Computed values

| Crystal | System | Method | Remark | Result |
|---|---|---|---|---|
| amorphous gallium-zinc oxide (2:1 Ga:Zn) | O atom (neighbours Ga at 1.83 Å (which has 5 O), Ga at 1.88 Å (5 O), Zn at 1.91 Å (4 O)), defect-free quenched configuration #7, spectral broadening 1 eV, measured ZnO peak used as the energy calibration standard | r2SCAN with a full core hole | such values missed their lab check; a learned potential made the glass | oxygen K-edge XAS onset (0.25 Mb cross-section threshold) 532.73 eV; O K-edge XAS centroid (528–548 eV) 539.22 eV; oxygen K-edge absorption peak energy (1st of 2 peaks) 534.8 eV; position of the 2nd of 2 oxygen K-edge absorption peaks 546.1 eV |
| amorphous indium gallium zinc oxide with an atomic ratio of In:Ga:Zn = 1:3:6 | O atom (neighbours Ga at 1.90 Å (which has 4 O), Zn at 1.97 Å (4 O), Zn at 2.03 Å (3 O), In at 2.17 Å (5 O); 2.61 Å from the defect) at an O vacancy (charge 0; the missing O was bonded to 1 Ga and 3 Zn; nearest metals Ga at 1.6 Å, Zn at 1.7 Å, Zn at 1.8 Å, Zn at 2.7 Å and Zn at 3.0 Å), smeared by 1 eV, energy axis anchored to the peak position measured for ZnO | LAK with a full core hole on r2SCAN geometries | such values missed their lab check; a learned potential made the glass | oxygen K-edge XAS onset (0.25 Mb cross-section threshold) 532.51 eV; O K-edge XAS centroid (528–548 eV) 538.72 eV; oxygen K-edge absorption peak energy (1st of 2 peaks) 534.2 eV; position of the 2nd of 2 oxygen K-edge absorption peaks 539.5 eV |
| amorphous indium gallium zinc oxide with an atomic ratio of In:Ga:Zn = 2:1:3 | O atom (neighbours Ga at 1.86 Å (which has 4 O), Zn at 1.89 Å (4 O), In at 2.15 Å (6 O)), defect-free quenched configuration #6, spectral broadening 1 eV, measured ZnO peak used as the energy calibration standard | r2SCAN with half a core hole | such values missed their lab check; a learned potential made the glass | oxygen K-edge XAS onset (0.25 Mb cross-section threshold) 532.32 eV; O K-edge XAS centroid (528–548 eV) 538.40 eV; oxygen K-edge absorption peak energy (1st of 2 peaks) 534.9 eV; position of the 2nd of 2 oxygen K-edge absorption peaks 536.9 eV |
| amorphous In-Ga oxide (In:Ga = 1:2) | O atom (neighbours Ga at 1.88 Å (which has 5 O), Ga at 1.92 Å (5 O), In at 2.06 Å (5 O)), defect-free, quenched sample 8, 1 eV broadening, energy scale calibrated to ZnO's measured peak | LAK with a full core hole on r2SCAN geometries | such values missed their lab check; a learned potential made the glass | oxygen K-edge XAS onset (0.25 Mb cross-section threshold) 532.32 eV; O K-edge XAS centroid (528–548 eV) 539.08 eV; oxygen K-edge absorption peak energy (1st of 3 peaks) 534.5 eV; position of the 2nd of 3 oxygen K-edge absorption peaks 537.0 eV; O K-edge photoabsorption peak location (no. 3 of 3) 540.5 eV |
| amorphous gallium-zinc oxide (1:5 Ga:Zn) | O atom (neighbours Zn at 1.98 Å (which has 4 O), Zn at 2.00 Å (4 O), Zn at 2.03 Å (4 O), Zn at 2.04 Å (4 O)), defect-free quenched configuration #4, spectral broadening 1 eV, measured ZnO peak used as the energy calibration standard | LAK with a full core hole on r2SCAN geometries | such values missed their lab check; a learned potential made the glass | oxygen K-edge XAS onset (0.25 Mb cross-section threshold) 532.02 eV; O K-edge XAS centroid (528–548 eV) 538.30 eV; oxygen K-edge absorption peak energy (1st of 4 peaks) 534.7 eV; position of the 2nd of 4 oxygen K-edge absorption peaks 537.0 eV; O K-edge photoabsorption peak location (no. 3 of 4) 542.8 eV; O K-edge XAS peak position (4th of 4 peaks) 545.4 eV |
| amorphous InGaZnO4 of low density (4.75 g/cm³) | O atom (of a hydroxyl; neighbours Ga at 1.89 Å (which has 4 O), In at 2.17 Å (5 O); H at 0.977 Å; 0.98 Å from the defect) at interstitial H (charge +1; as a hydroxyl; nearest metals Ga at 2.5 Å, Ga at 2.7 Å, In at 2.8 Å, Ga at 3.3 Å and Ga at 3.9 Å), 1 eV broadening, energy scale calibrated to ZnO's measured peak | LAK with a full core hole on r2SCAN geometries | such values missed their lab check; a learned potential made the glass; includes a lasting rearrangement of the glass | oxygen K-edge XAS onset (0.25 Mb cross-section threshold) 533.31 eV; O K-edge XAS centroid (528–548 eV) 539.45 eV; oxygen K-edge absorption peak energy (1st of 3 peaks) 535.9 eV; position of the 2nd of 3 oxygen K-edge absorption peaks 539.0 eV; O K-edge photoabsorption peak location (no. 3 of 3) 546.6 eV |
| amorphous indium gallium zinc oxide with an atomic ratio of In:Ga:Zn = 2:1:1 | O atom (neighbours Ga at 1.82 Å (which has 4 O), In at 2.13 Å (5 O), Zn at 2.21 Å (5 O), In at 2.45 Å (6 O)), defect-free quenched configuration #5, spectral broadening 1 eV, measured ZnO peak used as the energy calibration standard | LAK with a full core hole on r2SCAN geometries | such values missed their lab check; a learned potential made the glass | oxygen K-edge XAS onset (0.25 Mb cross-section threshold) 531.72 eV; O K-edge XAS centroid (528–548 eV) 538.45 eV; oxygen K-edge absorption peak energy (1st of 5 peaks) 533.7 eV; position of the 2nd of 5 oxygen K-edge absorption peaks 535.6 eV; O K-edge photoabsorption peak location (no. 3 of 5) 537.7 eV; O K-edge XAS peak position (4th of 5 peaks) 539.1 eV |
| amorphous indium-zinc oxide (2:1 In:Zn) | O atom (neighbours Zn at 1.88 Å (which has 5 O), Zn at 1.90 Å (4 O), In at 2.05 Å (5 O)), defect-free quenched configuration #8, spectral broadening 1 eV, measured ZnO peak used as the energy calibration standard | r2SCAN with half a core hole | such values missed their lab check; a learned potential made the glass | oxygen K-edge XAS onset (0.25 Mb cross-section threshold) 531.11 eV; O K-edge XAS centroid (528–548 eV) 538.82 eV; oxygen K-edge absorption peak energy (1st of 5 peaks) 533.1 eV; position of the 2nd of 5 oxygen K-edge absorption peaks 536.6 eV; O K-edge photoabsorption peak location (no. 3 of 5) 541.3 eV; O K-edge XAS peak position (4th of 5 peaks) 543.7 eV |
| amorphous indium-gallium oxide (3:1 In:Ga) | O atom (neighbours In at 2.07 Å (which has 6 O), In at 2.09 Å (6 O), In at 2.19 Å (6 O)), defect-free quenched configuration #8, spectral broadening 1 eV, measured ZnO peak used as the energy calibration standard | r2SCAN with a full core hole | such values missed their lab check; a learned potential made the glass | oxygen K-edge XAS onset (0.25 Mb cross-section threshold) 530.88 eV; O K-edge XAS centroid (528–548 eV) 538.39 eV; oxygen K-edge absorption peak energy (1st of 4 peaks) 532.5 eV; position of the 2nd of 4 oxygen K-edge absorption peaks 538.3 eV; O K-edge photoabsorption peak location (no. 3 of 4) 544.6 eV; O K-edge XAS peak position (4th of 4 peaks) 546.6 eV |
| amorphous indium gallium zinc oxide with an atomic ratio of In:Ga:Zn = 1:4:1 | O atom (neighbours Ga at 1.86 Å (which has 5 O), Ga at 2.05 Å (5 O), In at 2.13 Å (5 O); 1.92 Å from the defect) at an O vacancy (charge +2; the missing O was bonded to 3 Ga; nearest metals Ga at 1.8 Å, Ga at 2.1 Å, Ga at 2.3 Å, In at 2.8 Å and Ga at 3.3 Å), smeared by 1 eV, energy axis anchored to the peak position measured for ZnO | r2SCAN with a full core hole | such values missed their lab check; a learned potential made the glass; includes a lasting rearrangement of the glass | oxygen K-edge XAS onset (0.25 Mb cross-section threshold) 531.82 eV; O K-edge XAS centroid (528–548 eV) 538.55 eV; oxygen K-edge absorption peak energy (1st of 3 peaks) 534.6 eV; position of the 2nd of 3 oxygen K-edge absorption peaks 539.1 eV; O K-edge photoabsorption peak location (no. 3 of 3) 547.4 eV |
| amorphous indium gallium zinc oxide with an atomic ratio of In:Ga:Zn = 2:3:1 | O atom (neighbours Ga at 1.84 Å (which has 4 O), Ga at 2.03 Å (5 O), Ga at 2.16 Å (5 O), In at 2.25 Å (6 O)), defect-free quenched configuration #1, spectral broadening 1 eV, measured ZnO peak used as the energy calibration standard | r2SCAN with a full core hole | such values missed their lab check; a learned potential made the glass | oxygen K-edge XAS onset (0.25 Mb cross-section threshold) 532.69 eV; O K-edge XAS centroid (528–548 eV) 538.59 eV; oxygen K-edge absorption peak energy (1st of 3 peaks) 535.0 eV; position of the 2nd of 3 oxygen K-edge absorption peaks 537.5 eV; O K-edge photoabsorption peak location (no. 3 of 3) 541.7 eV |
| amorphous In-Zn oxide (In:Zn = 1:3) | O atom (neighbours Zn at 2.01 Å (which has 4 O), Zn at 2.01 Å (5 O), In at 2.09 Å (5 O), Zn at 2.10 Å (4 O)), defect-free, quenched sample 6, 1 eV broadening, energy scale calibrated to ZnO's measured peak | r2SCAN with a full core hole | such values missed their lab check; a learned potential made the glass | oxygen K-edge XAS onset (0.25 Mb cross-section threshold) 531.60 eV; O K-edge XAS centroid (528–548 eV) 538.64 eV; oxygen K-edge absorption peak energy (1st of 4 peaks) 534.9 eV; position of the 2nd of 4 oxygen K-edge absorption peaks 537.0 eV; O K-edge photoabsorption peak location (no. 3 of 4) 542.4 eV; O K-edge XAS peak position (4th of 4 peaks) 547.1 eV |
| amorphous indium-gallium oxide (1:5 In:Ga) | O atom (neighbours Ga at 1.88 Å (which has 5 O), In at 2.01 Å (4 O), In at 2.09 Å (6 O)), defect-free quenched configuration #7, spectral broadening 1 eV, measured ZnO peak used as the energy calibration standard | r2SCAN with half a core hole | such values missed their lab check; a learned potential made the glass | oxygen K-edge XAS onset (0.25 Mb cross-section threshold) 531.19 eV; O K-edge XAS centroid (528–548 eV) 538.86 eV; oxygen K-edge absorption peak energy (1st of 3 peaks) 536.0 eV; position of the 2nd of 3 oxygen K-edge absorption peaks 537.8 eV; O K-edge photoabsorption peak location (no. 3 of 3) 546.0 eV |
| amorphous indium-zinc oxide (1:2 In:Zn) | O atom (neighbours Zn at 1.91 Å (which has 4 O), In at 2.09 Å (6 O), In at 2.10 Å (6 O)), defect-free quenched configuration #5, spectral broadening 1 eV, measured ZnO peak used as the energy calibration standard | r2SCAN with a full core hole | such values missed their lab check; a learned potential made the glass | oxygen K-edge XAS onset (0.25 Mb cross-section threshold) 531.47 eV; O K-edge XAS centroid (528–548 eV) 538.18 eV; oxygen K-edge absorption peak energy (1st of 2 peaks) 533.1 eV; position of the 2nd of 2 oxygen K-edge absorption peaks 536.3 eV |
| amorphous In-Ga-Zn oxide (In:Ga:Zn = 3:1:1) | O atom (neighbours Zn at 1.97 Å (which has 4 O), In at 2.10 Å (5 O), In at 2.20 Å (6 O)), defect-free, quenched sample 5, 1 eV broadening, energy scale calibrated to ZnO's measured peak | r2SCAN with a full core hole | such values missed their lab check; a learned potential made the glass | oxygen K-edge XAS onset (0.25 Mb cross-section threshold) 531.43 eV; O K-edge XAS centroid (528–548 eV) 538.04 eV; oxygen K-edge absorption peak energy (1st of 2 peaks) 534.1 eV; position of the 2nd of 2 oxygen K-edge absorption peaks 537.9 eV |
| amorphous indium gallium zinc oxide with an atomic ratio of In:Ga:Zn = 5:1:6 | O atom (neighbours Zn at 1.96 Å (which has 4 O), Zn at 1.98 Å (4 O), Zn at 2.03 Å (4 O), In at 2.20 Å (5 O); 2.44 Å from the defect) at an O vacancy (charge 0; the missing O was bonded to 2 In and 2 Zn; nearest metals In at 1.6 Å, In at 1.9 Å, Zn at 2.3 Å, Zn at 2.7 Å and Zn at 2.9 Å), smeared by 1 eV, energy axis anchored to the peak position measured for ZnO | r2SCAN with a full core hole | such values missed their lab check; a learned potential made the glass | oxygen K-edge XAS onset (0.25 Mb cross-section threshold) 532.12 eV; O K-edge XAS centroid (528–548 eV) 538.30 eV; O K-edge absorption peak energy (single peak) 534.5 eV |
| amorphous gallium-zinc oxide (1:1 Ga:Zn) | O atom (neighbours Ga at 1.87 Å (which has 4 O), Ga at 1.89 Å (4 O), Ga at 1.91 Å (3 O); 2.98 Å from the defect) at an O vacancy (charge 0; the missing O was bonded to 1 Ga and 2 Zn; nearest metals Ga at 1.4 Å, Zn at 1.5 Å, Zn at 1.8 Å, Ga at 3.3 Å and Ga at 3.4 Å), smeared by 1 eV, energy axis anchored to the peak position measured for ZnO | r2SCAN with half a core hole | such values missed their lab check; a learned potential made the glass | oxygen K-edge XAS onset (0.25 Mb cross-section threshold) 532.49 eV; O K-edge XAS centroid (528–548 eV) 539.15 eV; O K-edge absorption peak energy (single peak) 537.9 eV |
| amorphous form of In₂O₃ | O atom (neighbours In at 2.07 Å (which has 5 O), In at 2.08 Å (5 O), In at 2.22 Å (6 O)), defect-free quenched configuration #7, spectral broadening 1 eV, measured ZnO peak used as the energy calibration standard | r2SCAN with half a core hole | such values missed their lab check; a learned potential made the glass | oxygen K-edge XAS onset (0.25 Mb cross-section threshold) 530.90 eV; O K-edge XAS centroid (528–548 eV) 538.15 eV; oxygen K-edge absorption peak energy (1st of 2 peaks) 533.2 eV; position of the 2nd of 2 oxygen K-edge absorption peaks 537.1 eV |
| amorphous gallium-zinc oxide (5:1 Ga:Zn) | O atom (neighbours Ga at 1.89 Å (which has 6 O), Ga at 1.89 Å (4 O), Ga at 1.94 Å (4 O)), defect-free quenched configuration #6, spectral broadening 1 eV, measured ZnO peak used as the energy calibration standard | r2SCAN with half a core hole | such values missed their lab check; a learned potential made the glass | oxygen K-edge XAS onset (0.25 Mb cross-section threshold) 532.42 eV; O K-edge XAS centroid (528–548 eV) 539.34 eV; oxygen K-edge absorption peak energy (1st of 4 peaks) 535.6 eV; position of the 2nd of 4 oxygen K-edge absorption peaks 537.1 eV; O K-edge photoabsorption peak location (no. 3 of 4) 542.9 eV; O K-edge XAS peak position (4th of 4 peaks) 546.6 eV |
| amorphous indium gallium zinc oxide with an atomic ratio of In:Ga:Zn = 3:1:2 | O atom (neighbours Zn at 1.96 Å (which has 5 O), In at 2.10 Å (6 O), In at 2.22 Å (6 O)), defect-free quenched configuration #6, spectral broadening 1 eV, measured ZnO peak used as the energy calibration standard | r2SCAN with a full core hole | such values missed their lab check; a learned potential made the glass | oxygen K-edge XAS onset (0.25 Mb cross-section threshold) 531.00 eV; O K-edge XAS centroid (528–548 eV) 538.45 eV; oxygen K-edge absorption peak energy (1st of 3 peaks) 533.6 eV; position of the 2nd of 3 oxygen K-edge absorption peaks 537.7 eV; O K-edge photoabsorption peak location (no. 3 of 3) 541.6 eV |
| amorphous indium-zinc oxide (5:1 In:Zn) | O atom (neighbours Zn at 1.93 Å (which has 4 O), In at 2.07 Å (6 O), In at 2.10 Å (5 O)), defect-free quenched configuration #6, spectral broadening 1 eV, measured ZnO peak used as the energy calibration standard | r2SCAN with half a core hole | such values missed their lab check; a learned potential made the glass | oxygen K-edge XAS onset (0.25 Mb cross-section threshold) 530.95 eV; O K-edge XAS centroid (528–548 eV) 538.58 eV; oxygen K-edge absorption peak energy (1st of 3 peaks) 533.3 eV; position of the 2nd of 3 oxygen K-edge absorption peaks 539.4 eV; O K-edge photoabsorption peak location (no. 3 of 3) 541.6 eV |
| amorphous gallium-zinc oxide (1:2 Ga:Zn) | O atom (neighbours Ga at 1.86 Å (which has 4 O), Zn at 1.95 Å (4 O), Ga at 2.12 Å (5 O), Zn at 2.15 Å (4 O)), defect-free quenched configuration #1, spectral broadening 1 eV, measured ZnO peak used as the energy calibration standard | r2SCAN with half a core hole | such values missed their lab check; a learned potential made the glass | oxygen K-edge XAS onset (0.25 Mb cross-section threshold) 532.57 eV; O K-edge XAS centroid (528–548 eV) 539.27 eV; oxygen K-edge absorption peak energy (1st of 2 peaks) 534.9 eV; position of the 2nd of 2 oxygen K-edge absorption peaks 541.4 eV |
| amorphous In-Ga oxide (In:Ga = 2:1) | O atom (neighbours Ga at 1.85 Å (which has 4 O), In at 2.07 Å (6 O), In at 2.18 Å (6 O), In at 2.39 Å (6 O)), defect-free, quenched sample 7, 1 eV broadening, energy scale calibrated to ZnO's measured peak | r2SCAN with a full core hole | such values missed their lab check; a learned potential made the glass | oxygen K-edge XAS onset (0.25 Mb cross-section threshold) 532.38 eV; O K-edge XAS centroid (528–548 eV) 538.75 eV; oxygen K-edge absorption peak energy (1st of 3 peaks) 534.2 eV; position of the 2nd of 3 oxygen K-edge absorption peaks 537.8 eV; O K-edge photoabsorption peak location (no. 3 of 3) 546.6 eV |
| amorphous indium gallium zinc oxide with an atomic ratio of In:Ga:Zn = 1:1:2 | O atom (neighbours Zn at 1.92 Å (which has 4 O), Zn at 2.01 Å (3 O), Zn at 2.07 Å (4 O), Zn at 2.13 Å (4 O); 2.49 Å from the defect) at an O vacancy (charge 0; the missing O was bonded to 1 In and 3 Zn; nearest metals In at 1.6 Å, Zn at 1.8 Å, Zn at 2.3 Å, Zn at 2.4 Å and Ga at 3.6 Å), smeared by 1 eV, energy axis anchored to the peak position measured for ZnO | r2SCAN with a full core hole | such values missed their lab check; a learned potential made the glass | oxygen K-edge XAS onset (0.25 Mb cross-section threshold) 531.91 eV; O K-edge XAS centroid (528–548 eV) 538.41 eV; oxygen K-edge absorption peak energy (1st of 2 peaks) 533.7 eV; position of the 2nd of 2 oxygen K-edge absorption peaks 540.7 eV |
| amorphous indium gallium zinc oxide with an atomic ratio of In:Ga:Zn = 4:1:1 | O atom (neighbours Ga at 1.87 Å (which has 4 O), Ga at 1.98 Å (4 O), Zn at 2.05 Å (3 O), In at 2.18 Å (5 O); 2.54 Å from the defect) at an O vacancy (charge 0; the missing O was bonded to 2 In, 1 Ga and 1 Zn; nearest metals Zn at 1.7 Å, Ga at 1.7 Å, In at 2.4 Å, In at 2.4 Å and Ga at 3.3 Å), smeared by 1 eV, energy axis anchored to the peak position measured for ZnO | r2SCAN with half a core hole | such values missed their lab check; a learned potential made the glass | oxygen K-edge XAS onset (0.25 Mb cross-section threshold) 532.10 eV; O K-edge XAS centroid (528–548 eV) 539.01 eV; oxygen K-edge absorption peak energy (1st of 2 peaks) 536.0 eV; position of the 2nd of 2 oxygen K-edge absorption peaks 539.3 eV |
| amorphous In-Ga-Zn oxide (In:Ga:Zn = 1:2:1) | O atom (neighbours Ga at 1.82 Å (which has 4 O), Ga at 1.88 Å (4 O), Zn at 2.03 Å (5 O); 3.13 Å from the defect) at an O vacancy (charge 0; the missing O was bonded to 2 Ga and 1 Zn; nearest metals Ga at 1.6 Å, Ga at 1.9 Å, Zn at 2.6 Å, Ga at 3.0 Å and Ga at 3.1 Å), 1 eV broadening, energy scale calibrated to ZnO's measured peak | LAK with a full core hole on r2SCAN geometries | such values missed their lab check; a learned potential made the glass | oxygen K-edge XAS onset (0.25 Mb cross-section threshold) 532.30 eV; O K-edge XAS centroid (528–548 eV) 538.66 eV; oxygen K-edge absorption peak energy (1st of 2 peaks) 534.0 eV; position of the 2nd of 2 oxygen K-edge absorption peaks 537.8 eV |
| amorphous In-Zn oxide (In:Zn = 1:1) | O atom (neighbours Zn at 1.89 Å (which has 3 O), Zn at 1.99 Å (4 O), Zn at 2.10 Å (6 O), In at 2.19 Å (6 O); 2.65 Å from the defect) at an O vacancy (charge 0; the missing O was bonded to 1 In and 3 Zn; nearest metals In at 1.9 Å, Zn at 2.0 Å, Zn at 2.3 Å, Zn at 2.4 Å and In at 2.9 Å), 1 eV broadening, energy scale calibrated to ZnO's measured peak | r2SCAN with a full core hole | such values missed their lab check; a learned potential made the glass; it may ionize in a larger cell | oxygen K-edge XAS onset (0.25 Mb cross-section threshold) 531.75 eV; O K-edge XAS centroid (528–548 eV) 538.65 eV; oxygen K-edge absorption peak energy (1st of 2 peaks) 535.2 eV; position of the 2nd of 2 oxygen K-edge absorption peaks 538.3 eV |
| amorphous indium gallium zinc oxide with an atomic ratio of In:Ga:Zn = 3:2:1 | O atom (neighbours Ga at 1.90 Å (which has 5 O), Zn at 1.93 Å (4 O), Zn at 1.97 Å (5 O), In at 2.64 Å (5 O); 2.66 Å from the defect) at an O vacancy (charge +2; the missing O was bonded to 2 In, 1 Ga and 1 Zn; nearest metals In at 2.4 Å, In at 2.5 Å, Ga at 2.6 Å, Zn at 2.9 Å and Zn at 3.0 Å), smeared by 1 eV, energy axis anchored to the peak position measured for ZnO | r2SCAN with half a core hole | such values missed their lab check; a learned potential made the glass | oxygen K-edge XAS onset (0.25 Mb cross-section threshold) 531.89 eV; O K-edge XAS centroid (528–548 eV) 538.92 eV; oxygen K-edge absorption peak energy (1st of 2 peaks) 534.9 eV; position of the 2nd of 2 oxygen K-edge absorption peaks 540.3 eV |
| amorphous indium-zinc oxide (1:5 In:Zn) | O atom (neighbours Zn at 1.89 Å (which has 4 O), Zn at 1.92 Å (4 O), Zn at 1.96 Å (4 O), Zn at 2.04 Å (5 O); 3.36 Å from the defect) at an O vacancy (charge +2; the missing O was bonded to 4 Zn; nearest metals Zn at 1.7 Å, Zn at 2.1 Å, Zn at 2.9 Å, Zn at 2.9 Å and Zn at 3.0 Å), smeared by 1 eV, energy axis anchored to the peak position measured for ZnO | r2SCAN with half a core hole | such values missed their lab check; a learned potential made the glass | oxygen K-edge XAS onset (0.25 Mb cross-section threshold) 532.09 eV; O K-edge XAS centroid (528–548 eV) 539.15 eV; oxygen K-edge absorption peak energy (1st of 2 peaks) 536.5 eV; position of the 2nd of 2 oxygen K-edge absorption peaks 542.9 eV |